First-principles data

When the recoil ejection of S from the surface of bare zinc-blende ZnS(110) (PKA: S with 3 S–Zn bonds to the surface, depth from topmost atom: 0.01 Å, E_PKA = 7.819 eV, direction: outward normal, cell: 1.22 nm², temperature: 0 K, one trajectory) is calculated with r²SCAN molecular dynamics, the restoring force on S at 7.97 fs is 2.63 eV/Å, the restoring force on S at 16.72 fs is 3.70 eV/Å, the restoring force on S at 25.25 fs is 3.67 eV/Å, the restoring force on S at 38.03 fs is 2.32 eV/Å, the restoring force on S at 54.18 fs is 1.26 eV/Å and the restoring force on S at 77.17 fs is 0.83 eV/Å.